First-principles data

1. Al-Ag compound AlAg (space group P4/mmm): r2SCAN meta-GGA bulk modulus 101 GPa
2. sodium copper sulfide NaCu3S2 (space group C2/m): DFT (PBEsol) (remark: doubtful: the gap is so narrow that the bands may be inverted) hole mass (harmonic mean over directions) 0.838 m_e
3. V2Te3 (space group R-3), +1% biaxial strain in the (0001) plane: PET-OMat-S (machine-learned potential) volume 25.3 Å³ per atom
4. lithium manganese copper fluoride LiMnCu2F7 (space group P-1): r2SCAN meta-GGA largest spin moment on one atom 4.570 μB
5. titanium vanadium iodide TiVI6 (space group P-31m), +0.5% strain applied along the [0001] axis: PBE+D3(BJ) lattice constant a 6.961 Å, lattice constant c 6.504 Å, density 5.233 g/cm³, mean distance to the nearest neighbour 2.756 Å, shortest distance from I to its first shell of neighbours 2.756 Å, longest distance from I to its first shell of neighbours 2.757 Å
6. potassium copper niobium oxide K2CuNbO4 (space group P-6m2): DFT (PBEsol) volume 15.3 Å³ per atom
7. Hf2Zr2S7Se (space group Cm): PET-MAD-S 1.6 (machine-learned potential) bulk modulus 45 GPa
8. Mn6Hg2CN (space group P4/mmm): PET-OMat-S (machine-learned potential) volume 13.0 Å³ per atom
9. sodium copper selenide NaCuSe (space group P4/nmm), +1% strain applied along the [110] axis: CHGNet 0.3.0 (machine-learned potential) (remark: without LO-TO splitting) highest zone-center phonon 146 cm⁻¹
10. Ga4N3P (space group P-6m2): GFN1-xTB (tight binding) volume 18.9 Å³ per atom
11. ScYTi2O6 (space group R32), at 4.5 GPa: MACE-MPA-0 (machine-learned potential) volume 11.1 Å³ per atom
12. Li-Ag-Au-Sn compound LiAgAuSn (space group F-43m): DFT-LDA volume 17.0 Å³ per atom
13. Cu6AlGa (space group Pmm2): DFT (PBEsol) density 8.258 g/cm³, mean distance to the nearest neighbour 2.559 Å, lattice constant a 4.175 Å, lattice constant b 5.143 Å, lattice constant c 4.476 Å, mean distance from the Al site to its 12 nearest neighbours 2.571 Å
14. sodium cobalt iridium oxide NaCoIrO4 (space group P4122): r2SCAN meta-GGA largest spin moment on one atom 2.680 μB
15. SnZnTe2 (space group R-3m): MACE-MPA-0 (machine-learned potential) formation energy -0.26 eV per atom
16. KCaCO3F (space group P-6m2), (0001) biaxial strain, ε = -3.6%: GW (G0W0@PBE) calculated smallest direct gap 6.978 eV
17. disilicon dinitride oxide (space group Cmc21), +2.4% equibiaxial strain in (001), other strain components zero: r2SCAN meta-GGA calculated band gap 5.03 eV
18. ordered Mg0.2Zn0.8O (space group C2/m): r²SCAN0 calculated band gap 4.42 eV; vs measured: Mg0.2Zn0.8O (alloy, wurtzite, P63mc): optical gap = 3.75 eV (film, 300 K, nominal composition, Mg fraction 0.1725 by EDX, Tauc plot of absorption)
19. ordered Sn0.5Si0.5C (space group P3m1), P3m1 ordering, 38% unlike pairs: DFT (PBE) calculated band gap 1.12 eV
20. Mg2CdO3 (space group Immm), +3% biaxial strain in the (001) plane, other dimensions held: optB88-vdW electron effective mass 0.23 electron masses
21. W3NbSe6Te2 (space group P3m1): MACE-MPA-0 (machine-learned potential) (remark: doubtful: it includes the strain energy of another functional's geometry) formation energy -0.47 eV per atom
22. Ge2SbNbO6 (space group Amm2): DFT (PBEsol) formation energy -1.57 eV per atom
23. GaTe, sheet: DFT (PBE) electron affinity 3.87 eV
24. elpasolite-type Cs2AgInF6: DFT (PBE) Poisson's ratio (Hill average) 0.347, longitudinal speed of sound in a polycrystal 3.364 km/s, transverse speed of sound in a polycrystal 1.628 km/s, elastic Debye temperature 202.0 K